MoO6Rh2 (space group P4_2/mnm) by r2SCAN+U -> shear modulus 101 GPa, E 269 GPa
I3MgRb (space group R-3) by r2SCAN+rVV10 -> shear modulus 6.6 GPa, E 17.5 GPa
AgI2Li (space group P-4m2) by r2SCAN+rVV10 -> shear modulus 4.7 GPa, E 13.2 GPa
dolomite-type B2BaO6Ti by r²SCAN -> shear modulus 47 GPa, E 124 GPa